First-principles data

At the GGA-PBEsol level, BePb4SSe4 [R3m] shows a mean atomic volume of 31 Å3/atom.
According to r²SCAN, Ba2Ag2SnAs [P-6m2] has a mean density of states in a window of roughly ±0.2 eV centred on EF of 0.528 states/eV per atom, an orientationally averaged unscreened plasma frequency of 2.966 eV, a basal-plane Drude plasma energy ħω_p of 3.624 eV, a Drude plasma frequency for light polarized along c of 0.351 eV, a direction-averaged ρλ of 37.18 10⁻¹⁶ Ω m² and a (ρλ)_ab of 25.65 10⁻¹⁶ Ω m².
At the r2SCAN-L level, IrRe3 [Pm-3m] shows a calculated band gap of 0.0 eV.
According to r²SCAN, ZrWCoSi2 [I-4m2] ((110) in-plane biaxial strain of +1.5%) has a mean density of states in a window of roughly ±0.2 eV centred on EF of 0.581 states/eV per atom, a DOS spin polarization near EF of -16.38 %, a maximum local spin moment of 1.630 μB, a strain energy of 7.796 meV/atom and a mean in-plane stress (negative in compression) of 5.337 GPa.
At the PBEsol+SOC level, SrMn2Bi2 [I4/mmm] (pressurized to 0.5 GPa) shows a net spin moment of 0.0 μB per atom.
At the HSE level, BiTlF6 [R-3] ((10-10) in-plane biaxial strain of +2.4%) shows a calculated band gap of 3.5 eV.
At the rSCAN level, CuGaGe [F-43m] shows a mean density of states in a window of roughly ±0.2 eV centred on EF of 0.302 states/eV per atom and a mean Fermi velocity ⟨vF⟩ of 11.44 10⁵ m/s.
At the HSE level, GeBi2S4 [R-3m] (at 1.5 GPa) shows a calculated band gap of 1.0 eV.